MnCo2Al (Fm-3m, cubic), (001) plane strained biaxially by +0.8% by HSE06 → magnetic moment 1.84 Bohr magnetons per atom; vs expt.: unstrained MnCo2Al (L2_1 Heusler, Fm-3m): saturation moment per atom = 1.01 μB
BaRh2Mg3 (P6/mmm) by optB88-vdW (remark: doubtful: it includes the strain energy of another functional's geometry) → formation energy from the elements -0.38 eV/atom